At the HSE06 level, C on O's site next to Sn on Hf's site in monoclinic HfO2 (P21/c) (on the O site with 3 Hf neighbours at a mean 2.08 Å, net spin 0 μB at charge +2 and 1 μB at charge +1, in a metastable form at charge +1) (remark: it has rearranged away from the named sites; one charge is never the lowest (negative U); the host also self-traps holes; such energies were too low in their lab check) shows a vertical emission energy if radiative (hole capture at charge +1) of 3.49 eV and a vertical photoionization energy (hole release from charge +2) of 5.61 eV.